Simulation summary

## In4SeS3 (Pmn21)
an optimally tuned hybrid with spin-orbit coupling results
calculated energy band gap: 1.92 eV

## rhombohedral CdGaSbTe (R3m, no. 160)
HSE06 results
calculated energy band gap: 0.69 eV

## hexagonal KZr2O3 (P63/mmc, no. 194)
r2SCAN results
K0: 131 GPa

## orthorhombic Ti3Ga2Sn (Immm, no. 71)
r2SCAN results
density: 6.66 g/cm3
formation energy ΔEcp relative to the most competing phases: 80 meV per atom
atomization energy per atom: 4.26 eV per atom
D(EF): 0.55 per eV per atom

## tetragonal ScGeTe (P4/nmm, no. 129)
r2SCAN results
total magnetic moment per atom: 0.00 Bohr magnetons per atom

## orthorhombic HfZrC (Imma, no. 74)
r2SCAN results
formation energy from the elements: -0.75 eV per atom

## NaCa3SbO6 (R-3c)
r2SCAN results
density: 4.20 g/cm3
formation energy ΔEcp relative to the most competing phases: -3 meV per atom
atomization energy per atom: 5.06 eV per atom

## rhombohedral Sr6BeTh6F30 (R-3, no. 148)
r2SCAN results
r2SCAN high-frequency relative permittivity: 3.30

## KLiGdF5 (P21/c)
r2SCAN results
K0: 53 GPa

## trigonal YAg4Sc3S8 (P3m1, no. 156)
HSE06 results
calculated energy band gap: 2.62 eV

## orthorhombic BaLa2BC2O (Cmcm, no. 63)
r2SCAN results
K0: 93 GPa

## trigonal MgPdUO6 (P312, no. 149)
DD-RSH-CAM with spin-orbit coupling results
calculated energy by which the lowest direct gap exceeds the band gap with the DD-RSH-CAM functional: 0.00 eV

## orthorhombic Y5IrSn3 (Pnma, no. 62)
r2SCAN results
formation energy from the elements: -0.91 eV per atom

## Sc6Ir2O (P21/c), (010) surface
r2SCAN results
vacuum work function: 2.84 eV

## MgCo8CdB8 (P21/m)
r2SCAN results
formation energy from the elements: -0.22 eV per atom

## K2PdAs2 (Cmcm)
DD-r2SCANH with spin-orbit coupling results
offset of the lowest direct gap above the band gap computed with DD-r²SCANH: 0.26 eV